Simulation summary

[r²SCAN] SnTi4Hf in P6/mmm, hexagonal: real part of the dielectric function at 633 nm = 6.0, imaginary part of the dielectric function at 633 nm = 26
[r²SCAN] Ir4Ni in I4/m, tetragonal: real part of the dielectric function at 633 nm = -27, imaginary part of the dielectric function at 633 nm = 45